Calculated properties

At the r2SCAN+rVV10 level, Na2Ga3Sb3 (Pnma) shows an average Bader volume of Na of 10.3 Å³, an average Bader volume of Ga of 21.0 Å³ and an average Bader volume of Sb of 41.1 Å³.